{"compound": "Si(111):H", "system": "reaction Ge2H6(g) + H* → GeH3* + GeH4(g) (exchange with a surface group; the molecule's Ge atom gives one of its own H atoms to the leaving group, and takes the surface's) at a surface Si atom, 1.15 nm² cell", "method": "RPBE//r2SCAN+rVV10", "remark": "not checked against measurements; the saddle covers only part of the step", "barrier height referenced to the adsorbed state [eV]": 1.42, "transition-state energy relative to the separated reactants [eV]": 1.56, "reverse activation barrier measured from the adsorbed final state [eV]": 1.38, "energetic span of the reaction path, desorption included (largest rise from any state to a later one) [eV]": 1.61}
{"compound": "α-quartz SiO2(0001) with 9.7 geminal silanols per nm²", "system": "etch step (*O)SiF3 + MeOH(g) → *OH + SiF3(OCH3)(g) (MeOH breaking the last Si-O back bond; once the site has reacted with 1 HF), 1.44 nm² cell", "method": "HSE06-D3(BJ)//r2SCAN+rVV10 with a CCSD(T) cluster correction", "remark": "r2SCAN+rVV10 missed its lab check on barriers", "E_act (adsorbed reactants → TS) [eV]": 1.35, "transition-state energy relative to the separated reactants [eV]": 0.79, "E(TS) − E(adsorbed products) [eV]": 0.81, "overall reaction barrier, taken as the greatest climb from any state to a later one on the energy profile including desorption [eV]": 1.35}